Q: What does BLYP give for the (11-20) surface of TaVC2 (R-3m) (6.2 Å film) (remark: doubtful: it includes the strain energy of another functional's geometry)?
A: The surface energy γ is 2.67 J m⁻².

Q: What does DFT (PBE) give for an orthorhombic tungsten semicarbide(001) slab (7.8 Å slab) (remark: doubtful: it includes the strain energy of another functional's geometry)?
A: The surface energy γ is 3.42 J m⁻².

Q: What does RPBE+D3 give for a B3 aluminum antimonide(110) slab (13.1 Å slab) (remark: doubtful: it includes the strain energy of another functional's geometry)?
A: The surface energy γ is 0.69 J m⁻².

Q: What does DFT (PBE) give for a Sc₂CuGeN₄(112̄0) slab (No. 187) (8.5 Å slab) (remark: doubtful: it includes the strain energy of another functional's geometry)?
A: The surface energy γ is 0.66 J m⁻².

Q: What does DFT (PBEsol) give for the (110) surface of cubic K3Sb (Fm-3m) (8.9 Å film)?
A: The surface energy γ is 0.31 J m⁻².

In experiments on TaC (phase not stated), the mean surface energy is 1.29 J/m² (1373 K).
Q: What does DFT (PBEsol) give for a rock-salt tantalum monocarbide(001) slab (No. 225) (11.1 Å slab)?
A: The surface energy γ is 1.82 J m⁻².

Q: What does DFT-LDA give for a hafnium oxysulfide(001) slab (No. 198) (5.6 Å slab)?
A: The surface energy γ is 1.64 J m⁻².

Task: estimate the PET-MAD-S 1.6 (machine-learned potential) result for an intermetallic Th₂Ag(101) slab (No. 140) (9.1 Å slab).
Answer: surface energy γ 1.28 J m⁻²

Q: What does DFT-LDA give for an ordered Hf₀.₅Ti₀.₅Ge(010) slab (No. 38) (7.6 Å slab) (remark: doubtful: it includes the strain energy of another functional's geometry)?
A: The surface energy γ is 1.95 J m⁻².

Q: What does PBEsol+D3 give for a (112̄0) slab of indium aluminum antimonide InAl₂Sb₃ (No. 156) (6.7 Å slab) (remark: doubtful: it includes the strain energy of another functional's geometry)?
A: The surface energy γ is 0.72 J m⁻².

Q: What does DFT (PBEsol) give for a FeB-type titanium monosilicide(001) slab (No. 62) (9.9 Å slab)?
A: The surface energy γ is 2.68 J m⁻².

Q: What does SevenNet-0 (machine-learned potential) give for a B2 LiAg(110) slab (11.1 Å slab)?
A: The surface energy γ is 0.53 J m⁻².